According to r2SCAN, an O atom (bonded to 2 Ga and 2 Zn; 3.17 Å from the defect) at an O vacancy holding one H (charge -1; as H on metal; the missing O was bonded to 1 In and 3 Ga; nearest metals Ga at 2.0 Å, Ga at 2.2 Å, Ga at 2.5 Å, In at 2.5 Å and In at 2.9 Å) in glassy InGaZnO4 (remark: such values missed their lab check; a learned potential made the glass; metals trap two of the electrons, and in HSE06 such forms are almost never as stable as charge +1) has a NQCC C_Q for ¹⁷O of -4.16 MHz and an asymmetry parameter η of the electric field gradient tensor of 0.48.